Computed values

* Co3IrGa4 (I4/mmm, #139): r2SCAN meta-GGA unscreened Drude plasma frequency ħω_p 4.62 eV, lowest principal unscreened plasma frequency 3.83 eV, lowest bulk plasmon energy 20.06 eV, solar-weighted absorptance of an optically thick sample 47 %, visible light transmittance of a 10 nm film 29 %, spectral width of the indefinite-permittivity range 0.00 eV
* (NH4)2Mn(SO4)F3 (P2_1/c, #14): r2SCAN+U+rVV10 splitting between the top valence band and the next same-spin band 0.20 eV